Compound & Symmetry & System & Functional & Result \\
\hline
SiSn & Fmmm, No. 69 & - & GGA-PBEsol & distance from tin to the furthest atom in its first coordination sphere 2.761 angstrom \\
VSnS3Se & P2_1/m, No. 11 & -0.75% axial strain in the [001] direction & PBE+D3(BJ) & distance from tin to the furthest atom in its first coordination sphere 2.714 angstrom; ⟨ε⊥⟩ 0.127 % \\
In3AuSn & Cm, No. 8 & biaxial ε∥ = +1.2%, (001) plane & GGA-PBEsol & distance from tin to the furthest atom in its first coordination sphere 3.539 angstrom; strain along the (001) plane normal -1.002 % \\
PdSn & Pnma & +0.5% biaxial strain in the (010) plane & GGA-PBEsol & distance from tin to the furthest atom in its first coordination sphere 2.805 angstrom; strain along the (010) plane normal -0.747 % \\